- KRb5F7 (Cmcm): DFT (r2SCAN) average QTAIM atomic volume of Rb 26.7 Å^3, average QTAIM atomic volume of K 20.6 Å^3, average QTAIM atomic volume of F 18.4 Å^3
- Na5InGe2 (P21/m): DFT (r2SCAN) average QTAIM atomic volume of Na 12.2 Å^3, average QTAIM atomic volume of In 45.5 Å^3, average QTAIM atomic volume of Ge 58.1 Å^3
- AlGaAsP (R3m): DFT (r2SCAN) average QTAIM atomic volume of Ga 15.6 Å^3, average QTAIM atomic volume of Al 6.8 Å^3, average QTAIM atomic volume of As 35.0 Å^3, average QTAIM atomic volume of P 29.0 Å^3
- HfHg3Se2F6 (P-3m1): DFT (r2SCAN) average QTAIM atomic volume of Hg 23.6 Å^3, average QTAIM atomic volume of Hf 9.8 Å^3, average QTAIM atomic volume of Se 29.0 Å^3, average QTAIM atomic volume of F 15.5 Å^3
- Ti5Sb (P-62m): DFT (r2SCAN) average QTAIM atomic volume of Ti 15.7 Å^3, average QTAIM atomic volume of Sb 27.8 Å^3
- NpAg3S4 (P2/c): DFT (r2SCAN) average QTAIM atomic volume of Ag 18.0 Å^3, average QTAIM atomic volume of Np 18.7 Å^3, average QTAIM atomic volume of S 22.5 Å^3
- Au2CoLa4 (C2/m): DFT (r2SCAN) average QTAIM atomic volume of La 27.0 Å^3, average QTAIM atomic volume of Co 24.8 Å^3, average QTAIM atomic volume of Au 34.6 Å^3
- AgScSi (Pnma): DFT (r2SCAN) average QTAIM atomic volume of Sc 11.6 Å^3, average QTAIM atomic volume of Ag 19.8 Å^3, average QTAIM atomic volume of Si 21.7 Å^3
- Cu2La (P6/mmm): DFT (r2SCAN) average QTAIM atomic volume of La 22.8 Å^3, average QTAIM atomic volume of Cu 19.6 Å^3
- CuBiP2Se6 (R-3): r2SCAN+rVV10 average QTAIM atomic volume of Bi 24.2 Å^3, average QTAIM atomic volume of Cu 16.8 Å^3, average QTAIM atomic volume of P 15.2 Å^3, average QTAIM atomic volume of Se 30.1 Å^3
- Ga7Pd2Ca3 (R-3m): DFT (r2SCAN) average QTAIM atomic volume of Ca 14.3 Å^3, average QTAIM atomic volume of Pd 20.6 Å^3, average QTAIM atomic volume of Ga 20.6 Å^3
- Sn2Nb3HfC2 (P3m1): DFT (r2SCAN) average QTAIM atomic volume of Hf 13.5 Å^3, average QTAIM atomic volume of Nb 14.0 Å^3, average QTAIM atomic volume of Sn 24.8 Å^3, average QTAIM atomic volume of C 12.2 Å^3
- NiTa2 (Fmmm): DFT (r2SCAN) average QTAIM atomic volume of Ta 16.1 Å^3, average QTAIM atomic volume of Ni 14.1 Å^3
- AgTl2Rb3Cl6 (C2/m): r2SCAN+rVV10 average QTAIM atomic volume of Rb 28.1 Å^3, average QTAIM atomic volume of Tl 32.1 Å^3, average QTAIM atomic volume of Ag 21.7 Å^3, average QTAIM atomic volume of Cl 33.6 Å^3
- Ir2YGe4 (Pnma): DFT (r2SCAN) average QTAIM atomic volume of Y 14.5 Å^3, average QTAIM atomic volume of Ir 21.3 Å^3, average QTAIM atomic volume of Ge 15.9 Å^3
- C7H7CuINO (P212121): r2SCAN+rVV10 average QTAIM atomic volume of N 13.7 Å^3, average QTAIM atomic volume of H 6.2 Å^3, average QTAIM atomic volume of Cu 14.4 Å^3, average QTAIM atomic volume of C 10.0 Å^3, average QTAIM atomic volume of O 18.3 Å^3, average QTAIM atomic volume of I 43.6 Å^3
- Bi4Pt4Ba3 (P-1): r2SCAN+rVV10 average QTAIM atomic volume of Ba 27.4 Å^3, average QTAIM atomic volume of Pt 28.7 Å^3, average QTAIM atomic volume of Bi 30.1 Å^3
- ErFe2B2 (I4/mmm): DFT (r2SCAN) average QTAIM atomic volume of Er 13.0 Å^3, average QTAIM atomic volume of Fe 11.0 Å^3, average QTAIM atomic volume of B 10.9 Å^3
- V4MoSb4 (I4/m): DFT (r2SCAN) average QTAIM atomic volume of V 11.8 Å^3, average QTAIM atomic volume of Mo 18.1 Å^3, average QTAIM atomic volume of Sb 27.7 Å^3
- Fe2MgB4 (Immm): DFT (r2SCAN) average QTAIM atomic volume of Mg 4.3 Å^3, average QTAIM atomic volume of Fe 9.7 Å^3, average QTAIM atomic volume of B 8.9 Å^3
- simple hexagonal Sn: DFT (r2SCAN) average QTAIM atomic volume of Sn 27.5 Å^3
- Ca2Pt2O7 (Fd-3m): DFT (r2SCAN) average QTAIM atomic volume of Ca 11.3 Å^3, average QTAIM atomic volume of Pt 12.1 Å^3, average QTAIM atomic volume of O 12.4 Å^3
- AgCu4La5 (P4/mmm): DFT (r2SCAN) average QTAIM atomic volume of La 24.2 Å^3, average QTAIM atomic volume of Cu 24.6 Å^3, average QTAIM atomic volume of Ag 29.4 Å^3
- FeMnBi2O6 (P1): r2SCAN+U average QTAIM atomic volume of Bi 17.9 Å^3, average QTAIM atomic volume of Mn 8.0 Å^3, average QTAIM atomic volume of Fe 7.7 Å^3, average QTAIM atomic volume of O 12.4 Å^3